We ran r2SCAN meta-GGA on intermetallic ScAg$_4$ (space group I4/m, tetragonal) and found that its formation energy per atom is -0.19 eV per atom. We ran r2SCAN meta-GGA on EuB2O4 (space group Pbcn) and found that its density is 4.62 g/cm³, its E$_{compound}$ − E$_{competing}$ phases is 11 meV/atom and its cohesive energy is 6.57 eV per atom. In the lab, it shows a density of 4.61 g/cm³.